Simulation summary

| compound | space group | method | result |
|---|---|---|---|
| MnGa$_2$ | P6/mmm, hexagonal | PBEsol+DMFT | largest long-lived d-shell local moment in the paramagnetic state 3.393 μB; maximum short-time (τ = 0) d-shell moment 3.566 μB |
| TiTaSi | I4/mmm | PBEsol+DMFT | largest long-lived d-shell local moment in the paramagnetic state 0.093 μB; maximum short-time (τ = 0) d-shell moment 1.621 μB; ratio of the quasiparticle effective mass to the band mass 1.097 |